First-principles data

(diisopropylamino)silane adsorbed on bare Mo(110) slab (in-plane cell area 1.12 nm²) was studied in r2SCAN+rVV10, where its minimum interatomic distance between Si of the adsorbed molecule and Mo of the substrate surface equals 2.51 Å, its minimum interatomic distance between H of the adsorbed molecule and Mo of the substrate surface equals 1.79 Å, its max. Δd/d0 of the molecule's Si-H bonds on adsorption equals 17 % and its q_Bader of the adsorbed molecule equals -0.64 e.